Simulation summary

Calculations on rhombohedral CNbSiV (R3m) (-1.5% biaxial strain parallel to (0001), zero out-of-plane strain) with PBE yield an average nearest-neighbor distance ⟨dNN⟩ of 2.208 angstrom, a shortest Si–neighbor distance in the first coordination shell of 2.640 angstrom and a longest Si–neighbour distance in the first coordination sphere of 2.996 angstrom.

With PBEsol, we obtain for Li2CaTa2O7 (I4/mmm) (on the lattice of Li2SrTa2O7) an average nearest-neighbor distance ⟨dNN⟩ of 2.031 angstrom and a mean Ca-site bond distance (CN = 12) of 2.722 angstrom.

Calculations on GaAs (P63mc) (on the lattice of GaP) with PBEsol yield an average nearest-neighbor distance ⟨dNN⟩ of 2.353 angstrom and a mean As-site bond distance (CN = 4) of 2.355 angstrom.

With PBE, we obtain for a sheet of WTaTe4 an average nearest-neighbor distance ⟨dNN⟩ of 2.785 angstrom, a z_max − z_min of the atomic positions of 4.299 angstrom, a unit-cell parameter a of 3.365 angstrom, a unit-cell parameter b of 6.535 angstrom and a mean Ta-site bond distance (CN = 8) of 2.861 angstrom.

Calculations on an ultrathin sheet of Bi4GeSnTe8 (strained +1.2% along both in-plane axes) with r2SCAN yield an average nearest-neighbor distance ⟨dNN⟩ of 3.063 angstrom, a z_max − z_min of the atomic positions of 11.03 angstrom, a shortest Ge–neighbor distance in the first coordination shell of 3.053 angstrom and a longest Ge–neighbour distance in the first coordination sphere of 3.056 angstrom.

Calculations on hexagonal CaCo2Zn9 (P6/mmm) (-3.6% biaxial strain parallel to (0001), zero out-of-plane strain) with PBEsol yield an average nearest-neighbor distance ⟨dNN⟩ of 2.448 angstrom, a shortest Zn–neighbor distance in the first coordination shell of 2.319 angstrom and a longest Zn–neighbour distance in the first coordination sphere of 3.008 angstrom.

With PBEsol, we obtain for rhombohedral CNZr3 (R-3) (-3% biaxial strain parallel to (0001), zero out-of-plane strain) an average nearest-neighbor distance ⟨dNN⟩ of 2.223 angstrom, a shortest C–neighbor distance in the first coordination shell of 2.231 angstrom and a longest C–neighbour distance in the first coordination sphere of 2.273 angstrom.

Calculations on RuCoH3 (Cmcm) (on the lattice of ZrCoH3) with PBE yield an average nearest-neighbor distance ⟨dNN⟩ of 1.778 angstrom and a mean Ru-site bond distance (CN = 9) of 2.138 angstrom.

With LDA, we obtain for trigonal LaO6Sc2Y (P-3m1) (fixed LaYAl2O6 cell) an average nearest-neighbor distance ⟨dNN⟩ of 2.006 angstrom and a mean Sc-site bond distance (CN = 2) of 1.921 angstrom.

Calculations on rhombohedral C2CdHgO6 (R-3) (+4.5% biaxial strain parallel to (0001), zero out-of-plane strain) with PBE yield an average nearest-neighbor distance ⟨dNN⟩ of 1.540 angstrom, a shortest Hg–neighbor distance in the first coordination shell of 2.526 angstrom and a longest Hg–neighbour distance in the first coordination sphere of 2.526 angstrom.

Calculations on orthorhombic MoW (Cmmm) (fixed TaMo cell) with PBEsol yield an average nearest-neighbor distance ⟨dNN⟩ of 2.737 angstrom and a mean W-site bond distance (CN = 8) of 2.771 angstrom.

With PBEsol, we obtain for monoclinic GeSi7Ti4 (C2) (-3.6% axial strain along [010] at fixed cross-section) an average nearest-neighbor distance ⟨dNN⟩ of 2.518 angstrom, a shortest Si–neighbor distance in the first coordination shell of 2.488 angstrom and a longest Si–neighbour distance in the first coordination sphere of 3.172 angstrom.